Calculations on an H atom (of a hydroxyl; nearest O at 1.042 and 1.43 Å; its O has Ga at 1.84 Å (which has 4 O), In at 2.12 Å (5 O)) at interstitial H (charge +1; as a hydroxyl; nearest metals Ga at 2.3 Å, In at 2.7 Å, In at 2.8 Å, Ga at 2.8 Å and In at 3.0 Å) in amorphous InGaZnO4 with HSE06 on r2SCAN geometries (remark: such values missed their lab check, which had only other elements; a learned potential made the glass) yield a quadrupole coupling C_Q of ²H of 0.116 MHz and a field-gradient asymmetry η of 0.15. Calculations on the reaction Ge2H6(g) → GeH3* + GeH3* (dissociative adsorption) at the two atoms of one dimer (bare Ge and bare Ge) on otherwise H-covered Ge(001)-2×1 (2.56 nm² cell) with r2SCAN+rVV10 (remark: not checked against measurements) yield an adsorption energy before reaction (negative if bound) of -0.54 eV and a reaction energy (from the separated reactants to the product, at the best site found) of -2.13 eV. With r2SCAN+rVV10, we obtain for Hf₀.₅Zr₀.₅O₂:Gd (Pca2₁, 12.5% cation-site substitution, 3.12% of O sites vacant for charge balance) ((001) layer strained biaxially by +2%, random alloy modelled by a single Hf₁₄Zr₁₄Gd₄O₆₂ SQS, no domain walls, long axis as 1 and polarization direction as 3, fluorite taken as the nonpolar reference) (remark: not checked against measurements) an elastic constant C44 of 73 GPa, an elastic constant C55 of 53 GPa and an elastic constant C66 of 86 GPa. With DFT (r2SCAN), we obtain for ZrO₂:Gd (Pca2₁, 6.25% cation-site substitution, 1.56% of O sites vacant for charge balance) (on a (001) polar-phase template at +1% epitaxial strain, in its own energetically favored orientation, one Zr₃₀Gd₂O₆₃ quasirandom configuration) (remark: not checked against measurements) an energy relative to the polar Pca21 film of -5.2 meV per formula unit. With ωB97M-V//ωB97X-D3(BJ), we obtain for the gas-phase dissociation W(CO)4(NH3)⁺ → W(CO)4⁺ + NH3 (remark: not checked against measurements; far from the other functionals) a dissociation energy at 0 K of 2.28 eV. With transition-state theory on HSE06-D3(BJ)//r2SCAN+rVV10, we obtain for the etch step (*O)3Si(OH) + HF(g) + HF(g) → (*O)2SiF(OH) + *OH + HF(g) (HF breaking the Si-O back bond, with a second HF as the proton's relay) on amorphous SiO₂ with 1.4 × 10¹⁴ free OH groups/cm² (at the Si atom initially coordinated to four O atoms at 1.62, 1.63, 1.65 and 1.66 Å, breaking the 1.66 Å bond, 1.45 nm² supercell) (remark: r2SCAN+rVV10 missed its lab check on barriers; a higher saddle may lie on the way; a lower adsorbed state, with the proton already passed, may exist; one patch of a glass that a learned potential made; one site of one small amorphous model; the surface is metastable, as it has a lower form) a log10 of the rate constant of crossing the barrier in s⁻¹ (from the adsorbed state, 25 °C) of -2.5, a log10 of the rate constant of crossing the barrier in s⁻¹ (from the adsorbed state, 250 °C) of 4.1 and a log10 of the rate constant of crossing the barrier in s⁻¹ (from the adsorbed state, 600 °C) of 7.5. Calculations on the Ge_Si–Zn_Si pair in diamond cubic Si (charge 0, spin 1, about Cs symmetry, nucleus: Si with 1 Zn at 2.33 Å and 3 Si at 2.34 Å, 3.98 Å from the atom with the most spin) with DD-PBE0 on HSE06 geometries (remark: the ground state is unsure) yield a net spin on the atom (in its Voronoi cell) of 0.015 electrons. Calculations on the gas-phase dissociative electron attachment e⁻ + CF3C≡CF → C3F3 + F⁻ (parent molecule: tetrafluoropropyne) with B2GP-PLYP-D3(BJ)//ωB97X-D3(BJ) (remark: not checked against measurements) yield a thermochemical threshold energy at 0 K of 1.61 eV. With PBE0-D3(BJ), we obtain for the gas-phase reaction TaF2Cl3 → TaF2Cl2 + Cl a Ta-Cl distance to the leaving ligand in the reactant of 2.264 Å, a total Wiberg-Mayer bond order to the leaving ligand of 1.05, a relaxed force constant of the bond that breaks of 262 N/m, a Bader charge on the leaving ligand in the reactant of -0.51 e and an electronic dissociation energy to unrelaxed fragments of 458 kJ/mol. With B2GP-PLYP-D3(BJ)//ωB97X-D3(BJ), we obtain for the gas-phase dissociation TaF2Cl3 → TaFCl3 + F (remark: not checked against measurements) a bond dissociation energy at 0 K of 5.62 eV. Calculations on the H-transfer step from adsorbed CH₂C(CH)CH₂O to the Ru(10-15) surface, CH₂C(CH)CH₂O* → CH₂C(C)CH₂O* + H* with RPBE//rev-vdW-DF2 yield an activation barrier from the adsorbed reactant of 0.07 eV. With LC-ωPBE-D3(BJ)/SMD//B3LYP-D4, we obtain for the aqueous GeCl₂(OH)-OGeH₃ + OH⁻ reaction (Ge–O cleavage, GeO₂ cluster model) (plus 3 explicit H2O, etchant conc. 1 M, proceeding associatively) (remark: this method missed its lab check) a Gibbs energy barrier at 25 °C (largest rise from the reactants or any minimum reached first) of 58.5 kJ/mol and a log10 of the Eyring rate per bond in s⁻¹ (25 °C, 1 mol/L of etchant) of 2.5. Calculations on a surface O atom (bonded to 2 Ta, and to Ti of the adsorbate; 1.7 Å below the adsorbate-free surface's top heavy atom) beside the adsorbed product of the step O-H* + Ti(NMe2)4 → O-Ti(NMe2)3* + HNMe2 on amorphous Ta2O5 with 4.7 OH per nm² (coverage 0.79 per nm²) with r2SCAN on r2SCAN+rVV10 geometries (remark: one small patch, and a learned potential made the glass; the surface is metastable, as it has a lower form; the product may have lower forms) yield a Bader charge of O (ground state) of -1.26 e and a Bader charge of O (with the core hole, counting its charge) of -0.78 e. With transition-state theory on HSE06-D3(BJ)//r2SCAN+rVV10, we obtain for the reaction AlCH3(g) + H* → AlH(CH3)* (insertion in a surface bond) at a surface C atom on H-passivated 4H-SiC(000-1) (lateral cell area of 0.98 nm²) (remark: not checked against measurements) a log10 of the rate of crossing the barrier in s⁻¹ (from the gas at 1 Torr, per free site, 1100 °C) of -2.1, a log10 of the rate of crossing the barrier in s⁻¹ (from the gas at 1 Torr, per free site, 1350 °C) of -1.1, a log10 of the rate of crossing the barrier in s⁻¹ (from the gas at 1 Torr, per free site, 1600 °C) of -0.4, a log10 of the rate constant of crossing the barrier in s⁻¹ (from the adsorbed state, 1100 °C) of 5.4 and a log10 of the rate constant of crossing the barrier in s⁻¹ (from the adsorbed state, 1350 °C) of 6.4. With DD-r2SCAN, we obtain for the point defect Ga_N in hexagonal GaN (most favourable atomic arrangement for each defect charge) (remark: not checked against measurements) a lowest principal value of the elastic dipole (positive if it expands the crystal) (charge +1, Fermi level at the valence band top) of 21.7 eV, a middle principal value of the elastic dipole (positive if it expands the crystal) (charge +1, Fermi level at the valence band top) of 23.5 eV and a highest principal value of the elastic dipole (positive if it expands the crystal) (charge +1, Fermi level at the valence band top) of 23.5 eV. With HSE06+rVV10 on r2SCAN+rVV10 geometries, we obtain for Ti adatom on a free-standing InSe monolayer containing a single top-layer Se vacancy (remark: not checked against measurements; leaving the opening costs more; a lower state that displaces an atom of the sheet isn't counted) a barrier to pass through the sheet from its deepest site of 1.26 eV. With ωB97M-V//ωB97X-D3(BJ), we obtain for NCCC⁻ formation from gaseous HC₃N by electron-induced ion-pair dissociation with loss of H⁺ (parent molecule: cyanoacetylene) (remark: not checked against measurements) a thermochemical threshold energy at 0 K of 14.87 eV. With RPBE-D3//r2SCAN+rVV10, we obtain for C₂H₄ on clean anatase TiO₂(101) (associative (non-dissociative) adsorption at 0.86 nm⁻²) an adsorption energy (negative if bound) of -0.52 eV. With r2SCAN+rVV10 on rescaled PBEsol geometries, we obtain for brittle cleavage along a (0001) sheet of Te solutes occupying Co lattice sites in Co [P6₃/mmc] (4.78 Te atoms/nm² (1 per 4 primitive surface cells), charge-neutral supercell, cleaved between atomic layers 1.98 Å apart) (remark: not checked against measurements) a change in the rigid work of separation per Te atom (from the pure crystal's) of -1.95 eV, a peak traction (in rigid separation, estimated at PBEsol's peak opening) of 26.1 GPa and a relative change in the peak traction (from the pure crystal's, estimated at PBEsol's peak opening) of -29.1 %. Calculations on an As dangling-bond centre with one As, one Ga and one In neighbour near the interface of Al₂O₃ and As-terminated In₀.₅Ga₀.₅As(001) (1.4 Å into the In0.5Ga0.5As from interface 2, the lower As-terminated (001) face of In0.5Ga0.5As against Al2O3, total charge 0, reaction: among the atoms of As• + H2O, a step that breaks O-H and forms As-H) with HISS + transition-state theory with a kT/h prefactor (remark: one path at one site in one model; a more direct path may be much lower; not checked against measurements) yield a log10 of the zero-point-corrected reverse rate per second (at 125 °C) of 8.8 and a log10 of the zero-point-corrected reverse rate per second (at 400 °C) of 10.7. Calculations on the reaction RuCp2 → C10H9Ru* + H* (by C-H scission, with the H going to the surface's N; RuCp2 = bis(cyclopentadienyl)ruthenium) at a full inhibitor layer of acetic acid (bound by AcOH → C2H3O2* + ½ H2; 5.6 per nm²) on clean TiN(100) (1.78 nm² surface unit cell, gas-phase pressure of 10 Pa) with transition-state theory on optB88-vdW//r2SCAN+rVV10 (remark: not checked against measurements; a higher saddle may lie on the way; a product has no bond to the surface, and might desorb; with estimated vibrations) yield a log10 of the reverse rate constant in s⁻¹ (250 °C) of 6.7. Calculations on the aqueous conversion of [FeF3(H2O)2]⁻ (trigonal bipyramidal, quintet) to [FeF3(H2O)3]⁻ (octahedral, quintet) (balanced by liquid water) with ωB97M-V/SMD//B3LYP-D4 with no outer waters (remark: not checked against measurements) yield a standard Gibbs energy change at 25 °C of 20.0 kJ/mol. Calculations on the gas-phase dissociative ionization e⁻ + InMe(AsH3) → InMe + AsH3⁺ + 2 e⁻ with r2SCAN-D4//ωB97X-D3(BJ) (remark: not checked against measurements) yield a thermochemical threshold energy at 0 K of 9.85 eV. With r2SCAN+rVV10, we obtain for a parallel bilayer of PtS2 in AbC BcA stacking (sites lettered from the bottom, anions in capitals) an interlayer spacing between the facing atomic planes of 3.066 Å, an interlayer shear mode of rigid layers of 14.8 cm-1 and an interlayer breathing mode of rigid layers of 29.8 cm-1.